Simulation summary

CuBaAs (space group P213, No. 198); DFT-PBEsol; bulk modulus 53 GPa
TaTe4 (space group P4/mcc, No. 124), vanadium-for-Ta substitution, 1 in 8; WC (remark: doubtful: the moment doesn't fit the electron count, so bands are partly filled on this k-mesh); total magnetization of the cell 1.466 Bohr magnetons; maximum site-projected spin moment 1.314 Bohr magnetons
IrPd3Ge2Si2 (space group Pm), Bi substituting for Ge (site 1 of 2), 1 in 8; DFT-r2SCAN; near-Fermi-level density of states (DOS, window half-width ≈ 0.4 eV) 0.260 states/eV per atom
PtVS4 (space group C2/m, No. 12); rVV10; magnetic moment 0.17 μB per atom
PuOF (space group P4/nmm), (100) surface, 5.9 Å film; DFT-HSE06; maximum site-projected spin moment 4.335 Bohr magnetons
CuAu4Pd3 (010) (space group C2/m, No. 12), 8.0 Å film; r2SCAN+SOC; workfunction 5.26 eV
InY2P (11-20) (space group R-3m, No. 166), 3.9 Å film; DFT-HSE06 (remark: doubtful: it includes the strain energy of another functional's geometry); specific surface energy 1.15 J/m2
GaPd2La (space group R-3m, No. 166); OFR2; calculated band-gap energy 0.00 eV
Ca4Ir (space group Pm-3m), Co substituting for Ir, 1 in 8; PET-OMat-S (machine-learned potential); energy of substitution 1.55 eV
At2Br (space group C2, No. 5), nanosheet, 2 layers; DFT (LDA); hole effective mass (harmonic mean over directions) 0.724 mₑ
Mo2WGe6 (space group Immm, No. 71); HSEsol; calculated band-gap energy 0.00 eV
ZrAuGe2 (space group P4/nmm); TM; near-Fermi-level density of states (DOS, window half-width ≈ 0.4 eV) 0.445 states/eV per atom